First-principles data

Within PBE+D3(BJ), Sb2STe2 in R3m (+1% biaxial strain in the (0001) plane) (remark: without LO-TO splitting) is found to have a top optical phonon of 205 cm-1. NbSe2Br2 in C2/m was studied in PBE+D3(BJ) (remark: without LO-TO splitting), where its top optical phonon equals 337 cm-1. InTe (indium(II) telluride) in I4/mcm (+3% biaxial strain in the (001) plane) was studied in PBE (remark: without LO-TO splitting), where its top optical phonon equals 176 cm-1. YAlO3 (yttrium monoaluminate) in R32 (-1% uniaxial strain along [0001]) was studied in PBEsol (remark: without LO-TO splitting), where its top optical phonon equals 700 cm-1.